First-principles data

Within RPBE//rev-vdW-DF2, the reaction Mo(CH2CHCH2)Cp(CO)2* → Mo(cyclo[CCHCHCHCH])(CH2CHCH2)(CO)2* + H* on Mo(321) precovered with 10.8 NH per nm² (1.67 nm² cell) (remark: the barrier may be far too high, as the top wasn't joined to the reactant; any barrier to entering the layer is left out; no saddle, as the path falls straight to the products) is found to have an apparent barrier along the proposed path, referenced to the gas-phase reactant of 1.98 eV.